Calculated properties

BiCrO4 in I41/a, bands: r2scan
functional: DFT-r2SCAN
width W of the frontier d bands: 1.26 eV
strongest hopping in the frontier d bands: 0.072 eV
dimensions in which the strong hoppings join the ions: 3
spread of the frontier d orbitals' levels: 0.17 eV

K2TcCl6 (potassium hexachlorotechnetate) in No. 225, bands: r2scan
functional: DFT-r2SCAN
width W of the frontier d bands: 0.57 eV
strongest hopping in the frontier d bands: 0.069 eV
spread of the frontier d orbitals' levels: 0.00 eV

MoBr2Cl in Fddd, bands: r2scan
functional: DFT-r2SCAN
width W of the frontier d bands: 1.17 eV
strongest hopping in the frontier d bands: 0.287 eV
spread of the frontier d orbitals' levels: 0.08 eV

CoF3 in C2/c, bands: r2scan
functional: DFT-r2SCAN
width W of the frontier d bands: 4.36 eV
strongest hopping in the frontier d bands: 0.426 eV
spread of the frontier d orbitals' levels: 2.68 eV